Computed values

bare Rh(111) surface, surface Rh atom (bonded to H and 9 Rh, and to C of the adsorbate; 0.1 Å above the adsorbate-free surface's top heavy atom; one of 2 alike) beside intact adsorbed Ru(EtCp)2, surface coverage 1.01 nm⁻² by r2SCAN+rVV10 (remark: partly dissociated, with a bond stretched by over 18%) -> bond length Rh-H 1.97 Å, shortest bond length Rh-Rh 2.68 Å, longest bond length Rh-Rh 2.72 Å, bond length Rh-C (to the adsorbate) 2.33 Å